HSE06 hybrid DFT predicts that Cd₃Zn₂TeSe₄ (space group Cm) has a Se–neighbour distance averaged over the 4 closest atoms of 2.581 Å and a Te–neighbour distance averaged over the 4 closest atoms of 2.794 Å.
HSE06 hybrid DFT predicts that the ordered In₀.₄Al₀.₆P(100) surface (space group C2) (8.9-Å-thick slab) has a calculated VBM–CBM gap of 1.5 eV.
DFT-LDA gives neutral Va_O (next to 1 Ge and 1 Si) in ordered Ge₀.₅Si₀.₅O₂ (space group P222₁) (24-atom supercell, referenced to the pure elements) (remark: doubtful: it includes the strain energy of another functional's geometry) a formation enthalpy of 4.2 eV.
DFT (PBEsol) gives BaPbHf₂O₆ (space group Imm2) a calculated VBM–CBM gap of 3.5 eV.
HSE12s+SOC gives the TaCuGe(001) surface (space group Pnma) (14.7-Å-thick slab) (remark: doubtful: it includes the strain energy of another functional's geometry) a surface energy σ of 2.2 J m-2.
DFT (PBEsol) predicts that the (101) surface of BaMg2Bi2 (space group I4/mmm) (13.2 Å film) has an EA of 3.8 eV.
HSE06 hybrid DFT gives the BaMgPtGe₂(100) surface (space group I-4m2) (4.4-Å-thick slab) a vacuum work function of 2.7 eV.
r2SCAN meta-GGA predicts that neutral Va_O (site 2 of 2) in Na₅NpO₆ (space group C2/m) (36-atom supercell, referenced to the pure elements) has a formation enthalpy of 2.4 eV.
DFT (PBEsol) gives the MoMn₂Ga(110) surface (space group P4/mmm) (6.3-Å-thick slab) (remark: doubtful) a vacuum work function of 4.8 eV.
DFT (PBEsol) gives a (101) surface slab of Ta₃WMn₂ (approximately 12 Å thick, {310} in cubic notation) a vacuum work function of 4.3 eV.
DFT (PBEsol) gives neutral Va_Cu (next to 8 Pd) in Pd₆Cu₅Ge (space group Immm) (24-atom simulation cell) a density of states N(E) averaged over approximately E_F ± 0.4 eV of 0.312 states/eV per atom.
DFT (PBEsol) gives Lu3In3Te5Se (space group Cm) (remark: doubtful: it relaxed to a cell whose proportions differ from the given one's by over 8%) a calculated VBM–CBM gap of 0.0 eV.
HSE06 hybrid DFT predicts that the CoNiCu₂(11-20) surface (space group R3m) (3.7-Å-thick slab) has a calculated VBM–CBM gap of 0.0 eV.
HSE06+D3(BJ) predicts that Br_I (next to 1 Ca and 2 Cd) in CaCdI₄ (space group C2/m) (1 in every 24 substituted) has a calculated maximum gap around the Fermi energy of 3.354 eV and a calculated energy separation between the highest filled and lowest empty states of 3.354 eV.
HISS predicts that the MoAl₄(001) surface (space group I4/m) (10.5-Å-thick slab) has a density of states N(E) averaged over approximately E_F ± 0.2 eV of 0.230 states/eV per atom.
HSE03 gives the MgLaCu₂(10-10) surface (space group P6₃/mmc) (7.9-Å-thick slab) a vacuum work function of 3.0 eV.
HSEsol predicts that the ordered Rb₀.₅Li₀.₅Cl(100) surface (space group Cmcm) (8.2-Å-thick slab) has an EA of 1.5 eV.
HSEsol predicts that the Sc₂BiO(100) surface (space group P4/nmm) (10.5-Å-thick slab) has a density of states N(E) averaged over approximately E_F ± 0.2 eV of 0.392 states/eV per atom.
DFT (PBEsol) predicts that Sc₂MnC₂ (space group C2/m) has a softest optical mode frequency at q = 0 (negative if unstable) of 168.1 1/cm.
PET-OMAD-S (machine-learned potential) gives Y₃RuGa₃Ge₂ (space group P-62m) an elastic tensor component C44 of 81.03 GPa, an isotropic Poisson ratio (VRH) of 0.230, an aggregate compressional wave velocity V_P of 4.918 km s⁻¹, a transverse elastic wave velocity in the polycrystal of 2.914 km s⁻¹ and a Θ_D (elastic) of 359.5 K.
PET-OMAD-S (machine-learned potential) gives Nb₂Mo₈CuPtAl₄ (space group Cm) an E_form of -0.1 eV/atom.
PET-MAD-S 1.6 (machine-learned potential) gives a neutral Cu-on-Au antisite (next to 4 Au and 8 Cu) in Au3Cu5 (space group Cmmm) (32-atom cell, Cu-rich) a formation enthalpy of 0.0 eV.
HSE06 hybrid DFT predicts that a neutral O vacancy in Ba2WAlO6 (space group I4/mmm) (30-atom cell, from the pure elements) (remark: doubtful: it includes the strain energy of another functional's geometry) has a formation enthalpy of 6.1 eV.
HSE06 hybrid DFT predicts that AlB₂SbAs₂ (space group Cm) (remark: doubtful: it relaxed to a cell whose proportions differ from the given one's by over 8%) has a calculated VBM–CBM gap of 0.0 eV.